Computed values

Cr2MnMo3V6 (No. 65) | DFT (PBEsol) | mean distance from Mn to its 8 nearest neighbours 2.519 Å